crystal	space group	system	theory	remark	top zone-centre optical mode [cm-1]
Ti₃Cu₄	#139	-	r2SCAN	without LO-TO splitting	322
Mg3Zn2Cu	Cmmm	-	HSE06	without LO-TO splitting	256
Mg₂SnGeS₆	#146	-	PBEsol	without LO-TO splitting	356
B20 CrSi	-	-	PET-OMAD-S (machine-learned potential)	without LO-TO splitting	478
ZnAlAsS	#160	+2% biaxial strain parallel to (101̄0)	PBEsol	without LO-TO splitting	387
WV₂Si₆	#21	-	PBEsol	without LO-TO splitting	450
Si₇C	#6	fixed Ge₇C cell	PBEsol	without LO-TO splitting	608
Hf₄TaW₃Si₄	#121	(001)-plane biaxial strain: -2.25%, cell clamped out of plane	PBEsol	without LO-TO splitting	397
Y₂ZnNi₃	#166	-	HISS	without LO-TO splitting	260
Ca₂CdSe₂F₂	#115	-	PET-MAD-S 1.6 (machine-learned potential)	without LO-TO splitting	339
TaTiW8	P-1	-	PET-MAD-S 1.6 (machine-learned potential)	without LO-TO splitting	277
Na2CdSnSe4	I-4	on the lattice of Na2CdSnS4	PBEsol	without LO-TO splitting	268